Formula, Space group, System, Method, Remark, Result
Ca2PtSnO6, P21/c, "Ca on Pt's site, in the growth that favours it most", r²SCAN with HSE06 band edges, further charges may be stable, formation energy with Fermi level at valence band top (charge -1) 3.68 eV; formation energy with Fermi level at valence band top (charge -2) 4.36 eV
Sr4Nb2O9, P6_3/m, substitutional Ti impurity at the Nb site (Ti_Nb), r²SCAN with HSE06 band edges, further charges may be stable, emission width at 300 K (electron capture at charge 0) 0.74 eV